Hf2BBi (R-3m) was studied in r2SCAN meta-GGA, where its Bi 6p PDOS per atom integrated over occupied states equals 3.5 and its DOS-weighted average of E − EF over occupied Bi 6p states equals -3.38 eV.
Na2Sr3ThS6 (C2/m) was studied in r2SCAN+rVV10, where its Th 6d PDOS per atom integrated over occupied states equals 2.3, its Th 5f PDOS per atom integrated over occupied states equals 0.6, its centroid of the occupied Th 5f PDOS (E_VBM = 0) equals -0.67 eV, its S 3p PDOS per atom integrated over occupied states equals 5.2 and its centroid of the occupied S 3p PDOS (E_VBM = 0) equals -1.02 eV.
Within r2SCAN meta-GGA, Ba2MnZn2As2O2 (I4/mmm) is found to have a Ba 5p PDOS per atom integrated over occupied states of 5.9, a DOS-weighted average of E − EF over occupied Ba 5p states of -13.93 eV, a Mn 3d PDOS per atom integrated over occupied states of 5.2, a DOS-weighted average of E − EF over occupied Mn 3d states of -4.06 eV, a Zn 3d PDOS per atom integrated over occupied states of 10 and a DOS-weighted average of E − EF over occupied Zn 3d states of -8.43 eV.
Within r2SCAN meta-GGA, Ti4CuAuN2 (P-6m2) is found to have a N 2p PDOS per atom integrated over occupied states of 4.1 and a DOS-weighted average of E − EF over occupied N 2p states of -5.61 eV.
Within r2SCAN+rVV10, AlSbSeCl4 (I-4) is found to have an Al 3p PDOS per atom integrated over occupied states of 1.5, a Sb 5s PDOS per atom integrated over occupied states of 1.9, a centroid of the occupied Sb 5s PDOS (E_VBM = 0) of -7.37 eV, a Sb 5p PDOS per atom integrated over occupied states of 2.3, a Se 4p PDOS per atom integrated over occupied states of 4.3 and a centroid of the occupied Se 4p PDOS (E_VBM = 0) of -1.82 eV.
orthorhombic PbCrO4 was studied in r2SCAN meta-GGA, where its Pb 6s PDOS per atom integrated over occupied states equals 1.9, its centroid of the occupied Pb 6s PDOS (E_VBM = 0) equals -5.21 eV, its Pb 6p PDOS per atom integrated over occupied states equals 0.7, its centroid of the occupied Pb 6p PDOS (E_VBM = 0) equals -3.50 eV, its Cr 3d PDOS per atom integrated over occupied states equals 3.9 and its centroid of the occupied Cr 3d PDOS (E_VBM = 0) equals -3.98 eV.
Within r2SCAN meta-GGA, LiNpRh2 (P4/mmm) is found to have a Np 6d PDOS per atom integrated over occupied states of 2.8, a DOS-weighted average of E − EF over occupied Np 6d states of -2.90 eV, a Np 5f PDOS per atom integrated over occupied states of 4.0, a DOS-weighted average of E − EF over occupied Np 5f states of -1.40 eV, a Rh 4d PDOS per atom integrated over occupied states of 8.3 and a DOS-weighted average of E − EF over occupied Rh 4d states of -2.59 eV.
ZrCo2Ni (Cmcm) was studied in r2SCAN meta-GGA, where its Zr 4d PDOS per atom integrated over occupied states equals 3.3, its DOS-weighted average of E − EF over occupied Zr 4d states equals -2.72 eV, its Co 3d PDOS per atom integrated over occupied states equals 7.8, its DOS-weighted average of E − EF over occupied Co 3d states equals -2.28 eV, its Ni 3d PDOS per atom integrated over occupied states equals 8.8 and its DOS-weighted average of E − EF over occupied Ni 3d states equals -2.10 eV.
YGaSnBr6 (P42nm) was studied in r2SCAN+rVV10, where its Sn 5p PDOS per atom integrated over occupied states equals 1.4, its Br 4p PDOS per atom integrated over occupied states equals 5.4 and its centroid of the occupied Br 4p PDOS (E_VBM = 0) equals -2.74 eV.
Rb2CdSnBr6 (R-3) was studied in r2SCAN+rVV10, where its Sn 5p PDOS per atom integrated over occupied states equals 1.5, its Br 4p PDOS per atom integrated over occupied states equals 5.6 and its centroid of the occupied Br 4p PDOS (E_VBM = 0) equals -2.34 eV.
PbGe2Cl6 (C2/c) was studied in r2SCAN+rVV10, where its Cl 3p PDOS per atom integrated over occupied states equals 5.4 and its centroid of the occupied Cl 3p PDOS (E_VBM = 0) equals -2.24 eV.
Ba2GdGaS5 (P-1) was studied in r2SCAN+rVV10, where its Ba 5p PDOS per atom integrated over occupied states equals 6.0, its centroid of the occupied Ba 5p PDOS (E_VBM = 0) equals -11.82 eV, its Gd 5d PDOS per atom integrated over occupied states equals 1.8, its Gd 4f PDOS per atom integrated over occupied states equals 7.1, its centroid of the occupied Gd 4f PDOS (E_VBM = 0) equals -3.92 eV and its Ga 4s PDOS per atom integrated over occupied states equals 0.9.